Ca$_4$Zn$_3$In (I4/mmm, #139) / HSE06 (remark: doubtful) / D(E) averaged from about 0.4 eV below to about 0.4 eV above E$_F$ 0.521 states/eV per atom
(100)-oriented YMoN$_3$ surface (Ama2, #40), slab thickness = 3.7 Å / PBEsol / EA 3.1 eV
RhNiZn$_2$ (Fm$\bar{3}$m, #225) / r2SCAN / volume per atom 13 A^3/atom
(001)-oriented Sr$_5$Ga$_2$ surface (C2/c, #15), slab thickness = 12.1 Å / HSE06 / computed band gap 0.0 eV
triclinic CaGe$_2$O$_5$, magnesium incorporated on the calcium sublattice (Mg$_{\mathrm{Ca}}$), sublattice concentration 1/4 / PET-OMAD-S (machine-learned potential) / substitution energy E$_{sub}$ 1.6 eV
Rh$_4$Co (R$\bar{3}$m, #166) / PBEsol / computed band gap 0.0 eV
L10 VIr (P4/mmm, #123), arsenic incorporated on the vanadium sublattice (As$_{\mathrm{V}}$), sublattice concentration 1/16 / PBEsol / substitution energy E$_{sub}$ 0.9 eV
Ga$_3$Al$_3$N$_4$P$_2$ (P3m1, #156), neutral nitrogen-site vacancy (V$_{\mathrm{N}}$) (site 3 of 4), 36-atom cell, μ$_i$ = μ$_i$(pure element) / r2SCAN / formation energy 4.2 eV
In$_3$Al$_2$N$_3$P$_2$ (Cm, #8), neutral indium-site vacancy (V$_{\mathrm{In}}$) (site 3 of 3), supercell of 30 atoms / HSE06 / computed largest gap near E$_F$ 0.574 eV / computed highest occupied to lowest unoccupied eigenvalue gap 0.574 eV / total spin moment m$_s$ of the cell 1 Bohr magnetons / max. atomic spin moment m$_s$ 0.549 Bohr magnetons
Sc$_3$Co$_2$RhPt$_6$ (C2/m, #12) / HISS (remark: doubtful) / mixing energy relative to ScRhPt$_2$ and ScCoPt$_2$ in the P4/mmm structure -34.96 meV per atom
(11$\bar{2}$0)-oriented KBiSeTe surface (R3m, #160), slab thickness = 4.4 Å / HISS+SOC / computed lowest direct band-gap energy E$_{dir}$ 2.044 eV
(110)-oriented V$_3$Al surface (P4/mmm, #123), slab thickness = 8.6 Å / SOGGA / D(E) averaged from about 0.2 eV below to about 0.2 eV above E$_F$ 1.082 states/eV per atom
(100)-oriented Hf$_2$Mo$_3$Ge$_4$ surface (P2$_1$/c, #14), slab thickness = 12.8 Å / vdW-DF2 / D(E) averaged from about 0.2 eV below to about 0.2 eV above E$_F$ 0.701 states/eV per atom
(110)-oriented Au$_7$Ag$_2$In$_2$ surface (C2/m, #12), slab thickness = 6.2 Å / PBEsol (remark: doubtful: the cells may differ in a second way, such as a distortion that only some of them made, so their differences needn't come from the stated change) / surface formation energy 1.0 J/m^2
(100)-oriented Ca$_2$HfO$_4$ surface (Pbam, #55), slab thickness = 8.5 Å / HSE06 / mean nearest-neighbour distance 2.121 Å / film thickness t from the outermost nuclear positions 8.024 Å / shortest interatomic contact 1.958 Å
VMoPt$_4$Si$_6$ (Pm, #6), neutral nitrogen interstitial (N$_{\mathrm{i}}$), supercell of 24 atoms / HSE06 / D(E) averaged from about 0.4 eV below to about 0.4 eV above E$_F$ 0.121 states/eV per atom / near-E$_F$ spin polarization -6.21 % / total spin moment m$_s$ of the cell 0.750 Bohr magnetons / max. atomic spin moment m$_s$ 0.675 Bohr magnetons